## tetragonal Ta5Si3(110)/NaCl-type InTe(110)
r2SCAN+rVV10 results
work of separation: 2.36 J/m²
shortest distance across: 2.68 Å
contact potential: -0.272 eV

## film of chalcopyrite AgAlTe2(101) on trigonal HfS2(0001)
r2SCAN+rVV10 with HSE06 band edges results
valence offset (film less substrate): 1.18 eV
conduction offset (film less substrate): 1.30 eV

## monolayer SnO stacked on monolayer MoxW1−xSe2 (x = 0.75)
r2SCAN+rVV10 results
binding energy: 13.3 meV/Å²
spacing: 3.82 Å
interface dipole: -0.0925 eV

## YZr4N4 [I4/m, tetragonal]
the RPA on formation and cohesion (on r2SCAN's orbitals) results
remark: from hcp Zr
formation energy by the RPA: -1.65 eV per atom

## Zn0.5Mg0.5S0.4375Se0.1875Te0.375–ZnSe heterointerface on ZnSe(110)
HSE06 + spin-orbit coupling results
electron barrier from the first layer into the second: -0.356 eV
hole barrier from the first layer into the second: 0.231 eV
computed first layer's gap: 2.45 eV
computed second layer's gap: 2.32 eV

## ErSb on an AlGaSb2(001) substrate
r²SCAN results
interface energy: 0.504 J/m²

## hexagonal YCu5(10-10)/tetragonal Ag2BaGeS4(110)
r2SCAN+rVV10 results
shortest distance across: 2.32 Å
interface dipole: 0.236 eV

## P-3m1 Ho2O2Se(0001) on Cmcm Ta3N5(001)
r2SCAN+rVV10 with HSE06 band edges results
remark: 4f levels left out
valence offset (film less substrate): 0.716 eV
conduction offset (film less substrate): 1.44 eV

## I-4 Zr3Te(110) on Im-3m Ta(110)
r2SCAN+rVV10 results
work of separation: 3.97 J/m²
shortest distance across: 2.74 Å
contact potential: -1.41 eV

## face-centered cubic Pt(110)/monoclinic SrAl4O7(001)
r2SCAN+rVV10 results
shortest distance across: 2.00 Å
interface dipole: 0.252 eV

## Pca21 Bi2MoO6(100) on P63/mmc MoSe2(0001)
r2SCAN+rVV10 with HSE06 band edges results
valence offset (film less substrate): -1.65 eV
conduction offset (film less substrate): -0.00981 eV

## film of cubic CuBr(110) on cubic Ar(100), lattice match 2
r2SCAN+rVV10 with HSE06 band edges results
valence offset (film less substrate): 5.01 eV
conduction offset (film less substrate): -3.22 eV

## trigonal BiPO4(10-10)/zircon-type YVO4(100)
r2SCAN+rVV10 results
shortest distance across: 2.23 Å

## 3C-Ag(110)/monoclinic LaNbO4(010)
r2SCAN+rVV10 with HSE06 band edges results
remark: this method failed a lab check: a barrier's change between two metals on one substrate
electron barrier: 0.902 eV
hole barrier: 4.36 eV

## film of SiC(110) (F-43m) on tetragonal Ca4As2O(001)
r2SCAN+rVV10 with HSE06 band edges results
valence offset (film less substrate): -0.405 eV
conduction offset (film less substrate): -0.0406 eV

## monoclinic NbAs2(001)/trigonal Si3N4(10-10)
r2SCAN+rVV10 with HSE06 band edges results
remark: this method failed a lab check: a barrier's change between two metals on one substrate
electron barrier: 3.67 eV
hole barrier: 2.47 eV